Computed values

HSE06 hybrid DFT predicts that rhombohedral Cs5CuAs2 (R-3m) has a computed widest DOS gap near the Fermi level EF of 1.369 eV and a computed energy of the lowest unoccupied state relative to the highest occupied state of 1.369 eV.